{"formula": "SiGe5", "sg": "I-4m2", "case": "at 1.5 GPa", "xc": "HSE06@PBE", "calculated direct band gap [eV]": 0.964}
{"formula": "In3Ga4AlSe8", "sg": "P3m1, trigonal", "case": "-1% uniaxial strain along [1-100]", "xc": "HSE06@PBE", "calculated direct band gap [eV]": 1.381}